Calculated properties

Task: estimate the PET-MAD-S 1.6 (machine-learned potential) result for Cd incorporated on the Mg sublattice (site 2 of 3) in Pt₆Mg₅Ca (Cmmm, #65) (sublattice concentration 1/15).
Answer: substitution energy 0.7 eV

Q: What does DFT (PBEsol) give for Cl substituting for Se (site 4 of 4) in Mg3Pb4S3Se4 (Cm) (1 in 12)?
A: The substitution energy is -0.4 eV.

Q: What does PET-OMat-S (machine-learned potential) give for Bi incorporated on the Sn sublattice (6-fold site) in Sn₆V₆Gd (P6/mmm, #191) (sublattice concentration 1/18)?
A: The substitution energy is 0.9 eV.

Task: estimate the HSE06+D3(BJ) result for Ga incorporated on the Zn sublattice in ZnLiCl₃ (Cmc2₁, #36) (sublattice concentration 1/6) (remark: doubtful: it includes the strain energy of another functional's geometry).
Answer: substitution energy 1.8 eV

Q: What does PET-OMat-S (machine-learned potential) give for B incorporated on the Cu sublattice in CuCNS (P6₃mc, #186) (sublattice concentration 1/8)?
A: The substitution energy is 2.2 eV.

Task: estimate the HSE06 hybrid DFT result for Rh substituting for Al in AlB2 (P6/mmm) (1 in 18) (remark: doubtful).
Answer: substitution energy 0.2 eV

Task: estimate the r2SCAN meta-GGA result for Sb incorporated on the Sn sublattice in Sn₂Cu (Fm3̄m, #225) (sublattice concentration 1/16) (remark: doubtful: it includes the strain energy of another functional's geometry).
Answer: substitution energy 0.0 eV

Task: estimate the r²SCAN+D3(BJ)-ATM result for In incorporated on the Ga sublattice (site 1 of 4) in AlGa₂AsSb₂ (Pm, #6) (sublattice concentration 1/8).
Answer: substitution energy 0.4 eV

Task: estimate the DFT-LDA result for Hg incorporated on the In sublattice in FeInB₂O₆ (R3̄, #148) (sublattice concentration 1/7) (remark: not the ground state; doubtful: it includes the strain energy of another functional's geometry).
Answer: substitution energy 4.4 eV

Task: estimate the DFT (PBEsol) result for Cl incorporated on the F sublattice (site 1 of 2) in TaAgF₆ (P4₂/mcm, #132) (sublattice concentration 1/24).
Answer: substitution energy 2.1 eV

Q: What does DFT (PBEsol) give for Zn incorporated on the Ni sublattice in AuNiPdMn (I4̄m2, #119) (sublattice concentration 1/8)?
A: The substitution energy is -1.0 eV.

Task: estimate the optB88-vdW result for W substituting for Cr in NbCrN (P4/nmm) (1 in 8) (remark: doubtful: it includes the strain energy of another functional's geometry).
Answer: substitution energy 0.1 eV